Simulation summary

When Si on the Ga site in GaN (gallium mononitride) (charge state +1, C_3v symmetry) is calculated with PBEsol at r2SCAN's lattice, the interatomic distance d_Si–N from the defect Si, averaged over 4 adjacent N atoms is 1.790 angstrom.